Task: estimate the r2SCAN meta-GGA result for BeHg4S5 (I-4).
Answer: mean electron effective mass 0.08 electron masses

Q: What does r2SCAN meta-GGA give for Ba2CaTi3F18 (Immm) (remark: doubtful)?
A: The mean electron effective mass is 9.04 electron masses.

Q: What does TASK give for CdHg2STe2 (Cmc2_1)?
A: The mean electron effective mass is 0.06 electron masses.

Task: estimate the r2SCAN meta-GGA result for CaPb4Se3Te2 (Cm) (remark: doubtful).
Answer: mean electron effective mass 0.22 electron masses